Calculated properties

* RaSnWO6 (space group P312): r2SCAN net magnetic moment μ 0.00 Bohr magnetons per atom
* monoclinic YNi2C2 (space group Pm): r2SCAN heat of formation -0.28 eV per atom
* monoclinic LuMoO4 (space group C2/c): the RPA on the spins' coupling (on r²SCAN+U's orbitals) (remark: too small to rank the orders) FM stabilisation energy in the random-phase approximation (RPA) -4 meV per magnetic atom
* hexagonal Fe3GaRh2O9 (space group P63/mcm): r²SCAN+U theoretical density 6.07 g/cc
* MgTe (space group P6422): r²SCAN+rVV10 compression modulus 43 GPa
* Cu4(SO4)Te (space group P1): r²SCAN+rVV10 (remark: the magnetic order is undecided) net magnetic moment μ 0.00 Bohr magnetons per atom
* triclinic NiFe2SiO6 (space group P-1): r²SCAN+U volume 10.5 Å³/atom
* tetragonal Mg5Sn3Ge2P10 (space group I-4), light: 450, lifetime: 1, gap: HSE06, bands: semilocal: HSE06, with r²SCAN's spin-orbit correction calculated band-gap energy (E_g) in the PV cell 2.27 eV
* Pd3Te2 (space group Ia-3d): r2SCAN shear modulus of elasticity 25 GPa, E 69 GPa
* HfCrAs (space group Pnma): PBEsol largest atom-resolved magnetic moment 1.52 Bohr magnetons, saturation magnetisation μ_0M_s 0.00 T, magnitude of the spin polarisation P at the Fermi energy 0.00 %, energetic preference for ferromagnetism over the lowest-lying alternative ordering -47 meV per magnetic atom
* tetragonal MgOs2O6(111) surface (space group P42/mnm): r2SCAN surface formation energy 1.58 J/m^2
* tetragonal CuGa2AsSe2 (space group I-4m2): r2SCAN heat of formation -0.52 eV per atom